{"compound": "Zr2HfS2Se4", "space_group": "P3m1", "method": "r2SCAN+rVV10", "calculated E_gap [eV]": 0.61}
{"compound": "YLu2Sc3Pd6", "space_group": "Immm", "system": "uniaxial [001] strain of -1%", "method": "HSE06", "calculated E_gap [eV]": 0.00}
{"compound": "SrAg3Al2", "space_group": "P6/mmm", "system": "+3% uniaxial strain along [0001]", "method": "r2SCAN", "calculated E_gap [eV]": 0.00}
{"compound": "Zn3Ga2Se6", "space_group": "R3", "system": "(10-10) biaxial strain, ε = -2%", "method": "PBEsol", "calculated E_gap [eV]": 1.17}
{"compound": "Hf3SiO8", "space_group": "I-42m", "method": "HSE06", "calculated E_gap [eV]": 6.30}
{"compound": "CuAgSb2Se4", "space_group": "Pmn21", "system": "on the lattice of CuAgSb2S4", "method": "PBEsol+U", "calculated E_gap [eV]": 0.55}
{"compound": "Sr2ZnPAs", "space_group": "Cmc21", "method": "PBEsol+D3", "calculated E_gap [eV]": 0.52}
{"compound": "Pu3Al", "space_group": "P4mm", "method": "r2SCAN", "calculated E_gap [eV]": 0.00}
{"compound": "Ti3Sn", "space_group": "Pm-3m", "system": "+1.12% shear strain between [110] and [001]", "method": "HISS", "calculated E_gap [eV]": 0.00}
{"compound": "C2H18CdN2O12S2", "space_group": "P-1", "method": "B3LYP+SOC", "calculated E_gap [eV]": 6.68}
{"compound": "WHf2S4Se2", "space_group": "P3m1", "method": "HSE06+D3(BJ)", "calculated E_gap [eV]": 0.00}
{"compound": "Mg2TiSiN4", "space_group": "Pmn21", "method": "HSE06", "calculated E_gap [eV]": 4.07}
{"compound": "Zn5CdB2P2O14", "space_group": "P1", "method": "HSE06", "calculated E_gap [eV]": 4.96}
{"compound": "C5H8F4N2O", "space_group": "C2/c", "method": "r2SCAN+D3(BJ)", "calculated E_gap [eV]": 4.89}
{"compound": "HfTiTa2Se2Te6", "space_group": "P1", "method": "rVV10", "calculated E_gap [eV]": 0.00}
{"compound": "TiTa2", "space_group": "P63/mmc", "method": "HSE06", "calculated E_gap [eV]": 0.00}